First-principles data

Formula; Space group; Case; Functional; Remark; Result
MoC; P-6m2; V impurity, chemical-potential range limited by precipitation of the pure elements or by vacancies forming spontaneously, without other compounds as competing phases; RPBE on r2SCAN geometries; not checked against measurements; "equilibrium activation energy of diffusion as an interstitial, from its most stable site (Mo-rich) 7.88 eV; equilibrium activation energy of diffusion as an interstitial, from its most stable site (C-rich) 8.25 eV"
MoP; P-6m2; Zn impurity, chemical-potential range limited by precipitation of the pure elements or by vacancies forming spontaneously, without other compounds as competing phases; r2SCAN meta-GGA; not checked against measurements; "equilibrium activation energy of diffusion as an interstitial, from its most stable site (Mo-rich) 5.34 eV; equilibrium activation energy of diffusion as an interstitial, from its most stable site (P-rich) 4.74 eV"
Nb4N3; I4/mmm; Fe impurity, chemical-potential range limited by precipitation of the pure elements or by vacancies forming spontaneously, without other compounds as competing phases; RPBE on r2SCAN geometries; not checked against measurements; "equilibrium activation energy of diffusion as an interstitial, from its most stable site (Nb-rich) 4.02 eV; equilibrium activation energy of diffusion as an interstitial, from its most stable site (N-rich) 5.40 eV"
TaC; Fm-3m; V impurity, chemical-potential range limited by precipitation of the pure elements or by vacancies forming spontaneously, without other compounds as competing phases; r2SCAN meta-GGA; not checked against measurements; "equilibrium activation energy of diffusion as an interstitial, from its most stable site (Ta-rich) 9.17 eV; equilibrium activation energy of diffusion as an interstitial, from its most stable site (C-rich) 9.80 eV"